Simulation summary

The reaction O-H* + Hf(NMe2)4 → O-Hf(NMe2)3* + HNMe2 (Hf(NMe2)4 = tetrakis(dimethylamido)hafnium) at a full inhibitor layer of pinacolborane (bound by HBpin + H* → BC6H12O2* + H2; 3.3 per nm²) on amorphous HfO2 with 6.7 OH per nm² (1.19 nm² cell, gas at 10 Pa) was studied in transition-state theory on optB88-vdW//r2SCAN+rVV10 (remark: not checked against measurements; from a constrained structure, not a true saddle; one patch of a glass that a learned potential made; with estimated vibrations), where its log10 of the first-order rate constant for reaction of the adsorbed species, in s⁻¹, at 250 °C equals -54.7.
Within RPBE//r2SCAN+rVV10, the reaction C2H5S2* → C2H5S* + S* at a full inhibitor layer of 1,2-ethanedithiol (bound by ethanedithiol → C2H5S2* + ½ H2; 3.4 per nm²) on bare (110) face of tungsten (1.48 nm² cell) (remark: r2SCAN+rVV10 missed its lab check on layers' densities and losses; the products may lie far above their lowest places) is found to have a reaction energy to the adsorbed products of -0.52 eV.
Within optB88-vdW//r2SCAN+rVV10, the reaction O-H* + Mo(MeCp)(CO)2(NO) → O-Mo(CO)2(NO)* + MeCpH (Mo(MeCp)(CO)2(NO) = dicarbonyl(methylcyclopentadienyl)(nitrosyl)molybdenum) at a full inhibitor layer of (dimethylamino)trimethylsilane (bound by SiMe3(NMe2) + H* → SiC3H9* + C2H7N; 2.8 per nm²) on a-SiO2 with an OH site density of 4.1 sites/nm² (1.45 nm² cell) (remark: not checked against measurements; a higher saddle may lie on the way; a structure isn't fully relaxed; from a constrained structure, not a true saddle; one patch of a glass that a learned potential made; the slab has a lower form) is found to have a saddle-point energy relative to the isolated reactants of 2.82 eV, an E_a from the adsorbed state of 3.59 eV and a ΔE‡ shift of the TS level by the inhibitor (inhibited − uninhibited, best site on each) of 2.40 eV.
The reaction GaMe3 → GaMe2* + Me* (GaMe3 = trimethylgallium) at a full inhibitor layer of butanethiol (bound by BuSH → C4H9S* + ½ H2; 5.6 per nm²) on clean (100) surface of TiN (1.78 nm² cell, gas at 10 Pa) was studied in transition-state theory on optB88-vdW//r2SCAN+rVV10 (remark: not checked against measurements; from a constrained structure, not a true saddle; its electronic state is in doubt; the inhibitors move aside, over an unknown barrier; the reference layer relaxed to a lower form; with estimated vibrations), where its log10 of the first-order rate constant for reaction of the adsorbed species, in s⁻¹, at 250 °C equals -25.4.
The reaction Ru(tmm)(CO)3 → C7H5O3Ru* + H* (by C-H scission; Ru(tmm)(CO)3 = tricarbonyl(trimethylenemethane)ruthenium) at a full inhibitor layer of imidazole (bound by imidazole → C3H3N2* + ½ H2; 4.4 per nm²), less one molecule per cell, on bare (0001) face of ruthenium (1.57 nm² cell, gas at 10 Pa) was studied in transition-state theory on rev-vdW-DF2//r2SCAN+rVV10 (remark: not checked against measurements; the top may be a constrained point on the way into the layer; with estimated vibrations), where its Arrhenius E_a of the reaction from the adsorbed state at 250 °C equals 0.61 eV, its log10 of the first-order rate constant for reaction of the adsorbed species, in s⁻¹, at 250 °C equals 6.6, its log10(k_−1/s⁻¹) for the reverse step at 250 °C equals 5.6 and its log10 of the reactive uptake coefficient at 250 °C equals -5.8.
Within rev-vdW-DF2//r2SCAN+rVV10, the reaction N-H* + MoCp2H2 → N-MoH2(C5H5)* + CpH (MoCp2H2 = bis(cyclopentadienyl)dihydridomolybdenum) at a full inhibitor layer of acetic acid (bound by AcOH + NH2* → C2H3O2* + NH3; 4.3 per nm²) on amorphous Si3N4 with 4.3 NH2 and 4.3 NH per nm² (1.16 nm² cell) (remark: not checked against measurements; from a constrained structure, not a true saddle; its edge-sharing tetrahedra may be unusually reactive; one patch of a glass that a learned potential made; the slab has a lower form) is found to have a saddle-point energy relative to the isolated reactants of 2.60 eV, an E_a from the adsorbed state of 3.35 eV and a ΔE‡ shift of the TS level by the inhibitor (inhibited − uninhibited, best site on each) of 1.24 eV.
The reaction [C4H10O3Si]* + Ru(tmm)(CO)3 → [C4H10O3Si]Ru(tmm)(CO)2* + CO (Ru(tmm)(CO)3 = tricarbonyl(trimethylenemethane)ruthenium) at a full inhibitor layer of butyltrihydroxysilane (bound by Si(nBu)(OH)3 → SiC4H11O3* + ½ H2; 5.4 per nm²), less one molecule per cell, on bare Cu(111) (1.48 nm² cell) was studied in optB88-vdW//r2SCAN+rVV10 (remark: not checked against measurements; a lower path may exist; from a constrained structure, not a true saddle; the reference layer relaxed to a lower form), where its saddle-point energy relative to the isolated reactants equals 3.34 eV and its E_a from the adsorbed state equals 3.87 eV.
Within transition-state theory on r2SCAN+rVV10, the reaction MoO2Cl2 → MoO2Cl* + Cl* at a full inhibitor layer of acetic acid (bound by AcOH → C2H3O2* + ½ H2; 5.2 per nm²) on clean c-TaN(100), distorted (1.54 nm² cell, gas at 10 Pa) (remark: not checked against measurements; no saddle was found; the adsorbed precursor is ionized, so this holds only at about one per cell; the ideal slab's distortion is peculiar to this cell; the product can fall back, so it assumes a further step that takes 1 s; the products lie above the transition state; with estimated vibrations) is found to have a lg(r_net / s⁻¹) per site, competing pathways excluded, T = 250 °C of -23.8, a lg(r_net / s⁻¹) per site, competing pathways excluded, T = 400 °C of -21.8 and a lg(r_net / s⁻¹) per site, competing pathways excluded, T = 550 °C of -20.6.